Computed values

When an In atom (bonded to 5 O and 1 H; to 6 O without the defect; 2.09 Å from the defect) at an O vacancy holding one H (charge -1; as H on metal; the missing O was bonded to 3 In and 1 Ga; nearest metals Ga at 2.0 Å, Ga at 2.2 Å, In at 2.3 Å, In at 2.3 Å and In at 2.9 Å) in amorphous InGaZnO$_4$ is calculated with r2SCAN (remark: not checked against measurements; a learned potential made the glass; metals trap two of the electrons, and in HSE06 such forms are almost never as stable as charge +1; includes a lasting rearrangement of the glass; without the cell's charged background, about 0.2 eV higher per unit of positive charge; with the core hole its sign may differ), the initial-state In 1s core-level binding energy shift relative to the In average in the defect-free film is -0.21 eV and the initial-state In 1s core-level binding energy shift relative to the same atom in the defect-free structure is 0.10 eV.

When bis(2,4-dimethylpentadienyl)ruthenium adsorbed on native oxide of molybdenum, modeled as amorphous MoO$_3$ with 4.1 OH per nm² (1.46 nm² supercell) is calculated with transition-state theory on r2SCAN+rVV10 (remark: not checked against measurements; a structure isn't fully relaxed; includes a surface proton's move; its electronic state is in doubt; one patch of a glass that a learned potential made; with estimated vibrations), the Arrhenius parameter E$_a$ of molecular desorption at 250 °C is 1.53 eV, the log10 of the attempt frequency for molecular desorption in s⁻¹ at 250 °C is 21.7, the log10[k$_{des}$,mol (s⁻¹)] at 150 °C is 3.4, the log10[k$_{des}$,mol (s⁻¹)] at 250 °C is 6.9, the log10[k$_{des}$,mol (s⁻¹)] at 350 °C is 9.3 and the log10[k$_{des}$,mol (s⁻¹)] at 450 °C is 10.9.

When gaseous Ru(OAc)⁺ (triplet, cation of: (acetato)ruthenium) is calculated with ωB97X-D3(BJ), the ZPVE is 1.402 eV, the minimum harmonic frequency ω$_{min}$ is 48 cm⁻¹ and the maximum harmonic vibrational wavenumber is 3201 cm⁻¹.

We ran r2SCAN on r2SCAN+rVV10 geometries on the adsorbed product of the step O-H* + SiMe3(NMe2) → O-SiMe3* + HNMe2 on hydroxylated α-Al$_2$O$_3$(1$\bar{1}$02) (4.1 terminal OH/nm², 4.1 bridging OH/nm²) (coverage = 0.82/nm2) (remark: the product may have lower forms) and found that its adsorbate-induced vacuum level shift relative to the adsorbate-free surface is 0.07 eV.

We ran RPBE//rev-vdW-DF2 on the reaction MoOI* → MoO* + I* on Mo(111) (remark: this method puts whole depositions too far uphill) and found that its ΔE of reaction with adsorbates at infinite separation is -0.11 eV.

We ran PBEsol + Landauer transport on Co at the Σ11 (113)[1$\bar{1}$0] symmetric tilt grain boundary in fcc Cu (replacing Cu, 1.18 solute atoms per nm²) (remark: the same calculation in r2SCAN missed its lab check on pure metals' clean boundaries; the solute hardly binds there; the solute's site lies off the boundary plane; the functionals differ widely on the added resistance; what a magnetic solute adds depends strongly on the functional; may not be converged) and found that its change in specific resistance relative to the clean grain boundary is 0.0992 fΩ m², its specific resistance (resistance × area) is 0.164 fΩ m², its R̄ is 15.7 % and its conductance per area from the Landauer formula is 0.9574 ×10¹⁵ S/m².

When the reaction Ru(Cp)* → Ru* + (Cp)* on Ru/Si-terminated CsCl-type RuSi(110) is calculated with harmonic transition-state theory on rev-vdW-DF2 (remark: this method missed its lab check on barriers), the log10(k$_f$/s⁻¹) at 200 °C is -7.3, the log10(k$_f$/s⁻¹) at 300 °C is -3.8, the log10(k$_f$/s⁻¹) at 400 °C is -1.4 and the 300 °C reverse rate constant per site at unit coverages, log10(k/s⁻¹) is 11.1.

When a free-standing (001) film of 6 cation layers cut from polar orthorhombic (Pca21) HfO2 (polar axis c, 1×2 cell, with 1 × (OH⁻ added on the positive face and H⁺ added on the negative face) per 52 Å² cell) is calculated with r2SCAN+rVV10 (remark: not checked against measurements), the ⟨M–O⟩ bond length of 2-coordinated O at the negative polar (P⁻) termination is 1.97 Å, the average Bader charge of O bonded to 2 cations at the negative polar face is -1.24 e, the ⟨M–O⟩ bond length of 3-coordinated O at the negative polar (P⁻) termination is 2.12 Å, the average Bader charge of O bonded to 3 cations at the negative polar face is -1.34 e, the mean metal–OH distance for OH bonded to 2 metal atoms at the negative polar face is 2.20 Å and the mean atoms-in-molecules (AIM) charge of OH shared by 2 cations on the negatively poled face is -0.69 e.

When the loss of Cl⁻ from HfCl$_2$Br on gas-phase electron attachment to leave neutral HfClBr is calculated with CCSD(T)//ωB97X-D3(BJ) (remark: not checked against measurements), the E$_{th}$ (thermochemical, 0 K) is 1.58 eV.

When rock salt GaN with Ca on 16.7% of the cation sites and Hf on 16.7% of the cation sites (stress-free, one quasi-random Ga32Ca8Hf8N48 cell) is calculated with PBEsol (remark: the same calculation in r2SCAN+rVV10 missed its lab check), the ΔE vs. wurtzite (B4) is 334.1 meV per formula unit.

When a C atom (bonded to 3 H and O) of intact adsorbed MeOH on bare anatase-phase TiO$_2$ (101) substrate (coverage = 0.86/nm2) is calculated with PBEsol ΔSCF on r2SCAN+rVV10 geometries, the BE(C 1s) relative to E$_{vac}$ of the surface prior to adsorption (single-line experimental calibration) is 292.19 eV.

When an In atom (bonded to 5 O; to 6 O without the defect; 2.49 Å from the defect) at interstitial H (charge +1; as a hydroxyl; nearest metals In at 2.5 Å, In at 2.6 Å, Ga at 2.6 Å, In at 2.6 Å and In at 2.7 Å) in amorphous indium gallium oxide with an atomic In:Ga ratio of 2:1 is calculated with r2SCAN (remark: not checked against measurements; a learned potential made the glass; without the cell's charged background, about 0.2 eV higher per unit of positive charge; with the core hole its sign may differ), the initial-state In 1s core-level binding energy shift relative to the In average in the defect-free film is 0.20 eV and the initial-state In 1s core-level binding energy shift relative to the same atom in the defect-free structure is 0.34 eV.

When the gas-phase reaction Mg(OEt)2 → MgH(OEt) + MeCHO is calculated with CCSD(T)//PBE0-D3(BJ) (remark: not checked against measurements), the reaction enthalpy at 298 K is 174.1 kJ/mol.

We ran optB88-vdW//rev-vdW-DF2 on Mo((CH3)3CNH)((CH3)3CN)(NH2) adsorbed on Mo/N-terminated β-Mo2N(001) (remark: the same calculation in rev-vdW-DF2 missed its lab check; the program warned about an electronic state) and found that its ΔE$_{form}$ (ref. Mo(s), CH$_4$(g), NH$_3$(g), H$_2$(g)) is 1.89 eV.

We ran r2SCAN ΔSCF on HSE06 geometries on an Al atom (bonded to 3 O at 1.73 to 1.87 Å and 1 Al at 2.58 Å; 1.2 Å from the defect's centre; 3.8 Å into the amorphous Al2O3 from the interface) at an O vacancy (charge 0; 4.4 Å into the amorphous Al2O3 from the interface) in a stack of amorphous SiO$_2$ with an amorphous Al$_2$O$_3$ overlayer (remark: atoms' shifts narrowly missed their lab check; one small model of the interface; includes a wider rearrangement of the stack; atoms move off their sites; the frozen core made Al's shifts 12% off in test molecules) and found that its aluminum 2p binding energy minus its average over the interior of the amorphous Al$_2$O$_3$ lacking the defect is -1.05 eV.

We ran r2SCAN on a free-standing 3 nm thick (101) film of CuAl2 [I4/mcm] (48 atomic layers, both faces Al-terminated and cut 0.34 Å above the next Cu layer) (remark: this method missed its lab check on elements' work functions) and found that its WF is 4.63 eV.

We ran HSE06 on a Se$_\text{N}$ center in α-Si$_3$N$_4$ [P31c, No. 159] (at the 6c position, 3 × Si at ⟨d⟩ = 1.73 Å) and found that its nearest-neighbour Se–Si distance, charge state +1 is 2.17 Å, its Se dopant offset from the lattice site at q = +1 is 0.63 Å, its nearest-neighbour Se–Si distance, charge state -1 is 2.17 Å, its Se dopant offset from the lattice site at q = -1 is 0.49 Å, its nearest-neighbour Se–Si distance, charge state -3 is 2.40 Å and its Se dopant offset from the lattice site at q = -3 is 2.10 Å.

When the 2H polytype of MoTe$_2$ (P63/mmc) with niobium replacing 12.5% of the molybdenum (1.6×10²¹ dopant atoms per cm³) (periodically doped bulk layered solid, neutral dopants, cell held at the pristine r2SCAN+rVV10 size and shape, no spin-orbit interaction) is calculated with TASK on r2SCAN+rVV10 geometries (remark: not checked against measurements; the band is ill-defined at some k-points; the mass is rough, as the band is strongly mixed), the relative band velocity at E$_F$ (doped/undoped, with the dopant-array band-folding correction) is 0.92.

When an O atom (neighbours Zn at 1.92 Å (which has 3 O), Zn at 2.05 Å (4 O), Zn at 2.06 Å (4 O), In at 2.18 Å (5 O); 2.78 Å from the defect) at an O vacancy (charge +2; the missing O was bonded to 4 Zn; nearest metals Zn at 2.4 Å, Zn at 2.5 Å, Zn at 2.5 Å, Zn at 2.6 Å and Zn at 2.8 Å) in amorphous indium zinc oxide with an atomic In:Zn ratio of 1:3 is calculated with r2SCAN with half a core hole (remark: such values missed their lab check; a learned potential made the glass), the O K-edge XAS onset shift vs. the same atom in the defect-free structure is 0.13 eV and the shift of the intensity-weighted mean energy of the O K-edge absorption vs. the same atom with the defect absent is -0.18 eV.

We ran transition-state theory on rev-vdW-DF2//r2SCAN+rVV10 on HfCl4 adsorbed on a full inhibitor layer of butanal (bound by butanal + H* → C4H9O*; 3.0 per nm²) on hydroxylated monoclinic ZrO2(-111), with 4.5 bridging OH per nm² (1.33 nm² cell) (remark: not checked against measurements; with estimated vibrations) and found that its Arrhenius parameter E$_a$ of molecular desorption at 250 °C is 1.17 eV, its log10[k$_{des}$,mol (s⁻¹)] at 150 °C is 4.4, its log10[k$_{des}$,mol (s⁻¹)] at 250 °C is 7.1 and its log10[k$_{des}$,mol (s⁻¹)] at 350 °C is 8.9.

We ran harmonic transition-state theory on RPBE//rev-vdW-DF2 on the reaction MoH2Cp2* → MoH2(cyclo[CCHCHCHCH])(Cp)* + H* on Si-terminated tetragonal MoSi2(112) precovered with 15.7 Si per nm² (surface cell area 1.65 nm²) (remark: the surface itself rearranges; the layer rearranges into a lower form than its reference; an adsorbed state may be short-lived; the barrier may be far too high, as the path may not begin at the reactant's lowest pose; the search may have missed a lower arrangement of the layer; the layer is metastable; may be too fast, as any rise to the separated fragments isn't counted) and found that its log10(k$_f$/s⁻¹) at 200 °C is -9.5, its log10(k$_f$/s⁻¹) at 300 °C is -5.5 and its log10(k$_f$/s⁻¹) at 400 °C is -2.7.

When a 4-layer stack of H-MoTe2 in AbA BaB AbA BaB stacking (sites lettered from the bottom, anions in capitals) is calculated with HSE06-D3(BJ) on r2SCAN+rVV10 geometries (remark: not checked against measurements), the electrostatic potential difference (vacuum above minus vacuum below) is 0.0 mV and the P_2D (out of plane, positive upward) is 0.000 pC/m.

We ran r2SCAN on r2SCAN+rVV10 geometries on an O atom (bonded to C; one of 2 alike) of intact adsorbed CoCp(CO)2 on bare TiN(100) (coverage 0.86 per nm²) (remark: partly dissociated, with a bond stretched by over 18%) and found that its Q$_{Bader}$ of O (ground state) is -1.19 e, its Bader charge on core-ionised O, counting the hole's positive charge is -0.76 e, its Bader electrons gained by the adsorbate upon core-hole creation (overestimates the charge transfer) is 0.79 and its peak-to-peak variation of the initial-state oxygen 1s shift among like atoms is 0.14 eV.

We ran rev-vdW-DF2 with HSE06 band edges on a Sn$_\text{Al}$ center in zincblende AlAs (chemical potentials referenced to the elemental phases) (remark: not checked against measurements) and found that its defect formation enthalpy with the Fermi energy at midgap is 1.23 eV and its most stable charge state with the Fermi level at midgap is 1 e.